DFT results

We ran LAK on r2SCAN geometries on a Ga atom (neighbours O at 1.80, 1.83 and 1.84 Å; nearest metal Ga at 2.51 Å; 4.83 Å from the defect) with the most spin in its sphere at an O vacancy holding one H (charge 0; as H on metal; the missing O was bonded to 3 Ga; nearest metals Ga at 1.7 Å, Ga at 1.8 Å, Ga at 2.4 Å, Ga at 3.4 Å and Ga at 3.7 Å) in amorphous Ga-Zn oxide (Ga:Zn = 5:1) (remark: not checked against measurements; a learned potential made the glass; the isotropic part lacks core polarization; this form is never the stable one in HSE06) and found that its A<sub>iso</sub>(⁶⁹Ga) is 1152 MHz, its smallest-magnitude principal value of the ⁶⁹Ga hyperfine tensor is 1069 MHz, its principal value of A(⁶⁹Ga) with the second-largest magnitude is 1070 MHz and its largest-magnitude principal value of the ⁶⁹Ga hyperfine tensor is 1316 MHz. When a Ga atom (neighbours O at 1.84, 1.84, 1.84 and 1.88 Å; nearest metal In at 2.94 Å; 4.23 Å from the defect) at an O vacancy holding one H (charge 0; as H on metal; the missing O was bonded to 2 In and 1 Ga; nearest metals Ga at 1.8 Å, In at 2.2 Å, In at 2.4 Å, Ga at 3.3 Å and Zn at 3.3 Å) in InGaZnO<sub>4</sub> (amorphous, low density, 4.75 g/cm³) is calculated with r2SCAN (remark: not checked against measurements; a learned potential made the glass; it may ionize in a larger cell; this method's Ga and In couplings were 30 to 70% too small in two measured radicals; the isotropic part lacks core polarization; this form is never the stable one in HSE06), the A<sub>iso</sub>(⁶⁹Ga) is 242 MHz, the smallest-magnitude principal value of the ⁶⁹Ga hyperfine tensor is 236 MHz, the principal value of A(⁶⁹Ga) with the second-largest magnitude is 237 MHz and the largest-magnitude principal value of the ⁶⁹Ga hyperfine tensor is 254 MHz. We ran r2SCAN on a Ga atom (neighbours O at 1.83, 1.84 and 1.91 Å; nearest metal Zn at 3.12 Å; 1.85 Å from the defect) with the most spin in its sphere at an O vacancy (charge +1; the missing O was bonded to 2 Ga and 1 Zn; nearest metals Ga at 1.8 Å, Zn at 2.0 Å, In at 2.5 Å, Ga at 3.0 Å and Zn at 3.2 Å) in amorphous phase of In-Ga-Zn-O with 2:3:1 cation stoichiometry (remark: not checked against measurements; a learned potential made the glass; it may ionize in a larger cell; this method's Ga and In couplings were 30 to 70% too small in two measured radicals; the isotropic part lacks core polarization; this form is never the stable one in HSE06) and found that its A<sub>iso</sub>(⁶⁹Ga) is 2093 MHz, its smallest-magnitude principal value of the ⁶⁹Ga hyperfine tensor is 2033 MHz, its principal value of A(⁶⁹Ga) with the second-largest magnitude is 2035 MHz and its largest-magnitude principal value of the ⁶⁹Ga hyperfine tensor is 2212 MHz. When a Ga atom (neighbours O at 1.78, 1.84 and 1.85 Å; nearest metal In at 2.88 Å; 4.68 Å from the defect) with the most spin in its sphere at an O vacancy holding one H (charge 0; as H on metal; the missing O was bonded to 1 In and 2 Ga; nearest metals Ga at 1.6 Å, Ga at 1.7 Å, In at 2.9 Å, Ga at 3.1 Å and Ga at 3.2 Å) in amorphous In-Ga-O with In:Ga = 1:2 is calculated with LAK on r2SCAN geometries (remark: not checked against measurements; a learned potential made the glass; the isotropic part lacks core polarization; this form is never the stable one in HSE06), the A<sub>iso</sub>(⁶⁹Ga) is 1634 MHz, the smallest-magnitude principal value of the ⁶⁹Ga hyperfine tensor is 1551 MHz, the principal value of A(⁶⁹Ga) with the second-largest magnitude is 1552 MHz and the largest-magnitude principal value of the ⁶⁹Ga hyperfine tensor is 1800 MHz. When a Ga atom (neighbours O at 1.81, 1.85, 1.88 and 1.88 Å; nearest metal Ga at 3.01 Å; 4.17 Å from the defect) at an O vacancy (charge +1; the missing O was bonded to 2 Ga and 1 Zn; nearest metals Ga at 1.5 Å, Zn at 2.3 Å, Ga at 2.4 Å, Ga at 3.0 Å and Ga at 3.1 Å) in amorphous Ga-Zn-O with Ga:Zn = 2:1 is calculated with HSE06 on r2SCAN geometries (remark: not checked against measurements; a learned potential made the glass; this method's Ga and In couplings were 30 to 70% too small in two measured radicals; the isotropic part lacks core polarization; this form is never the stable one in HSE06), the A<sub>iso</sub>(⁶⁹Ga) is 45.7 MHz, the smallest-magnitude principal value of the ⁶⁹Ga hyperfine tensor is 42.7 MHz, the principal value of A(⁶⁹Ga) with the second-largest magnitude is 43.2 MHz and the largest-magnitude principal value of the ⁶⁹Ga hyperfine tensor is 51.3 MHz. When a Ga atom (neighbours O at 1.82, 1.82, 1.87 and 1.88 Å; nearest metal Ga at 3.08 Å; 4.44 Å from the defect) at interstitial H (charge 0; as H on metal; nearest metals Zn at 1.9 Å, Ga at 2.7 Å, Ga at 3.0 Å, Ga at 3.2 Å and Zn at 3.4 Å) in amorphous phase of In-Ga-Zn-O with 1:2:1 cation stoichiometry is calculated with HSE06 on r2SCAN geometries (remark: a learned potential made the glass; the structure isn't a minimum in HSE06; this method's Ga and In couplings were 30 to 70% too small in two measured radicals; the isotropic part lacks core polarization; this form is never the stable one in HSE06), the A<sub>iso</sub>(⁶⁹Ga) is 18.5 MHz, the smallest-magnitude principal value of the ⁶⁹Ga hyperfine tensor is 15.9 MHz, the principal value of A(⁶⁹Ga) with the second-largest magnitude is 16.1 MHz and the largest-magnitude principal value of the ⁶⁹Ga hyperfine tensor is 23.5 MHz. When a Ga atom (neighbours O at 1.81, 1.86 and 1.92 Å; nearest metal In at 2.92 Å; 1.68 Å from the defect) with the most spin in its sphere at an O vacancy (charge +1; the missing O was bonded to 1 In, 1 Ga and 1 Zn; nearest metals Ga at 1.7 Å, Zn at 1.9 Å, In at 2.1 Å, In at 3.2 Å and Ga at 3.3 Å) in amorphous In-Ga-Zn oxide (In:Ga:Zn = 4:2:3) is calculated with r2SCAN (remark: not checked against measurements; a learned potential made the glass; this method's Ga and In couplings were 30 to 70% too small in two measured radicals; the isotropic part lacks core polarization; this form is never the stable one in HSE06), the A<sub>iso</sub>(⁶⁹Ga) is 2199 MHz, the smallest-magnitude principal value of the ⁶⁹Ga hyperfine tensor is 2129 MHz, the principal value of A(⁶⁹Ga) with the second-largest magnitude is 2129 MHz and the largest-magnitude principal value of the ⁶⁹Ga hyperfine tensor is 2340 MHz. When a Ga atom (neighbours O at 1.84, 1.86, 1.86 and 1.86 Å; nearest metal Ga at 3.08 Å; 4.13 Å from the defect) at an O vacancy holding one H (charge 0; as H on metal; the missing O was bonded to 3 Ga; nearest metals Ga at 1.7 Å, Ga at 1.9 Å, Ga at 2.1 Å, Ga at 2.8 Å and Ga at 3.1 Å) in a-Ga<sub>2</sub>O<sub>3</sub> is calculated with LAK on r2SCAN geometries (remark: not checked against measurements; a learned potential made the glass; the isotropic part lacks core polarization; this form is never the stable one in HSE06), the A<sub>iso</sub>(⁶⁹Ga) is 223 MHz, the smallest-magnitude principal value of the ⁶⁹Ga hyperfine tensor is 216 MHz, the principal value of A(⁶⁹Ga) with the second-largest magnitude is 217 MHz and the largest-magnitude principal value of the ⁶⁹Ga hyperfine tensor is 235 MHz. When a Ga atom (neighbours O at 1.79, 1.86, 1.91 and 1.93 Å; nearest metal Zn at 2.88 Å; 3.27 Å from the defect) at interstitial H (charge 0; as H on metal; nearest metals Zn at 1.7 Å, Zn at 2.0 Å, In at 3.1 Å, Ga at 3.1 Å and Zn at 3.3 Å) in amorphous phase of In-Ga-Zn-O with 2:1:2 cation stoichiometry is calculated with LAK on r2SCAN geometries (remark: a learned potential made the glass; the structure isn't a minimum in HSE06; the isotropic part lacks core polarization; this form is never the stable one in HSE06), the A<sub>iso</sub>(⁶⁹Ga) is -37.0 MHz, the smallest-magnitude principal value of the ⁶⁹Ga hyperfine tensor is -36.0 MHz, the principal value of A(⁶⁹Ga) with the second-largest magnitude is -36.9 MHz and the largest-magnitude principal value of the ⁶⁹Ga hyperfine tensor is -38.1 MHz. We ran LAK on r2SCAN geometries on a Ga atom (neighbours O at 1.84, 1.86, 1.87 and 1.88 Å; nearest metal Ga at 3.09 Å; 3.85 Å from the defect) at an O vacancy (charge +1; the missing O was bonded to 3 Ga; nearest metals Ga at 1.7 Å, Ga at 2.7 Å, Ga at 2.7 Å, Ga at 3.2 Å and Ga at 3.3 Å) in amorphous In-Ga-O with In:Ga = 1:5 (remark: not checked against measurements; a learned potential made the glass; the isotropic part lacks core polarization; this form is never the stable one in HSE06) and found that its A<sub>iso</sub>(⁶⁹Ga) is 34.4 MHz, its smallest-magnitude principal value of the ⁶⁹Ga hyperfine tensor is 33.2 MHz, its principal value of A(⁶⁹Ga) with the second-largest magnitude is 34.0 MHz and its largest-magnitude principal value of the ⁶⁹Ga hyperfine tensor is 36.1 MHz. When a Ga atom (neighbours O at 1.83, 1.87 and 1.87 Å; nearest metal Ga at 2.88 Å; 1.87 Å from the defect) with the most spin in its sphere at an O vacancy holding one H (charge 0; as H on metal; the missing O was bonded to 1 In and 2 Ga; nearest metals Ga at 1.6 Å, Ga at 1.9 Å, In at 2.5 Å, Zn at 3.3 Å and In at 3.5 Å) in amorphous In-Ga-Zn oxide (In:Ga:Zn = 1:3:2) is calculated with LAK on r2SCAN geometries (remark: not checked against measurements; a learned potential made the glass; it may ionize in a larger cell; the isotropic part lacks core polarization; this form is never the stable one in HSE06), the A<sub>iso</sub>(⁶⁹Ga) is 2667 MHz, the smallest-magnitude principal value of the ⁶⁹Ga hyperfine tensor is 2591 MHz, the principal value of A(⁶⁹Ga) with the second-largest magnitude is 2592 MHz and the largest-magnitude principal value of the ⁶⁹Ga hyperfine tensor is 2818 MHz. We ran r2SCAN on a Ga atom (neighbours O at 1.82, 1.87 and 1.90 Å; nearest metal Zn at 2.74 Å; 2.55 Å from the defect) with the most spin in its sphere at interstitial H (charge 0; as a hydroxyl; nearest metals Ga at 2.4 Å, Zn at 2.5 Å, Ga at 2.6 Å, Zn at 2.7 Å and Zn at 2.8 Å) in amorphous Ga-Zn-O with Ga:Zn = 1:2 (remark: not checked against measurements; a learned potential made the glass; this method's Ga and In couplings were 30 to 70% too small in two measured radicals; the isotropic part lacks core polarization; this form is never the stable one in HSE06) and found that its A<sub>iso</sub>(⁶⁹Ga) is 1716 MHz, its smallest-magnitude principal value of the ⁶⁹Ga hyperfine tensor is 1653 MHz, its principal value of A(⁶⁹Ga) with the second-largest magnitude is 1655 MHz and its largest-magnitude principal value of the ⁶⁹Ga hyperfine tensor is 1841 MHz. We ran r2SCAN on a Ga atom (neighbours O at 1.83, 1.84 and 1.88 Å; nearest metal Zn at 2.89 Å; 1.74 Å from the defect) at an O vacancy (charge +1; the missing O was bonded to 1 In, 1 Ga and 1 Zn; nearest metals Ga at 1.7 Å, In at 1.9 Å, Zn at 2.0 Å, Ga at 3.2 Å and Zn at 3.5 Å) in amorphous phase of In-Ga-Zn-O with 2:1:1 cation stoichiometry (remark: not checked against measurements; a learned potential made the glass; this method's Ga and In couplings were 30 to 70% too small in two measured radicals; the isotropic part lacks core polarization; this form is never the stable one in HSE06) and found that its A<sub>iso</sub>(⁶⁹Ga) is 747 MHz, its smallest-magnitude principal value of the ⁶⁹Ga hyperfine tensor is 706 MHz, its principal value of A(⁶⁹Ga) with the second-largest magnitude is 708 MHz and its largest-magnitude principal value of the ⁶⁹Ga hyperfine tensor is 828 MHz. When a Ga atom (neighbours O at 1.81, 1.81, 1.87 and 1.99 Å; nearest metal Zn at 2.87 Å; 5.68 Å from the defect) at an O vacancy holding one H (charge 0; as H on metal; the missing O was bonded to 1 Ga and 3 Zn; nearest metals Ga at 1.8 Å, Zn at 1.9 Å, Zn at 2.2 Å, Zn at 2.7 Å and Zn at 3.3 Å) in amorphous phase of In-Ga-Zn-O with 1:3:6 cation stoichiometry is calculated with r2SCAN (remark: not checked against measurements; a learned potential made the glass; this method's Ga and In couplings were 30 to 70% too small in two measured radicals; the isotropic part lacks core polarization; this form is never the stable one in HSE06), the A<sub>iso</sub>(⁶⁹Ga) is 81.0 MHz, the smallest-magnitude principal value of the ⁶⁹Ga hyperfine tensor is 58.0 MHz, the principal value of A(⁶⁹Ga) with the second-largest magnitude is 62.0 MHz and the largest-magnitude principal value of the ⁶⁹Ga hyperfine tensor is 123 MHz. When a Ga atom (neighbours O at 1.82, 1.84, 1.85 and 1.89 Å; nearest metal Ga at 3.10 Å; 4.08 Å from the defect) at interstitial H (charge 0; as H on metal; nearest metals Zn at 1.7 Å, Zn at 1.9 Å, Ga at 3.1 Å, Zn at 3.4 Å and Ga at 3.6 Å) in amorphous Ga-Zn-O with Ga:Zn = 1:1 is calculated with HSE06 on r2SCAN geometries (remark: a learned potential made the glass; the structure isn't a minimum in HSE06; this method's Ga and In couplings were 30 to 70% too small in two measured radicals; the isotropic part lacks core polarization; this form is never the stable one in HSE06), the A<sub>iso</sub>(⁶⁹Ga) is -13.8 MHz, the smallest-magnitude principal value of the ⁶⁹Ga hyperfine tensor is -12.3 MHz, the principal value of A(⁶⁹Ga) with the second-largest magnitude is -14.2 MHz and the largest-magnitude principal value of the ⁶⁹Ga hyperfine tensor is -14.8 MHz. We ran LAK on r2SCAN geometries on the metal with the most spin at an O vacancy (charge +1) in amorphous phase of In-Ga-Zn-O with 1:4:1 cation stoichiometry (remark: not checked against measurements; a learned potential made the glass; the isotropic part lacks core polarization; such forms are almost never the stable ones; some sites may ionize in a larger cell) and found that its isotropic ⁶⁹Ga hyperfine coupling (mean over 23 sites where that is Ga) is 1914 MHz, its isotropic ⁶⁹Ga hyperfine coupling (lowest of 23 sites where that is Ga) is 902 MHz, its isotropic ⁶⁹Ga hyperfine coupling (highest of 23 sites where that is Ga) is 3574 MHz, its scatter (1σ) of the isotropic ⁶⁹Ga hyperfine coupling (over 23 sites where that is Ga) is 719 MHz, its isotropic ⁶⁹Ga hyperfine coupling (mean over the 19 sites where it's bonded to 3 O) is 1880 MHz and its isotropic ⁶⁹Ga hyperfine coupling (mean over the 4 sites where it's bonded to 4 O) is 2076 MHz.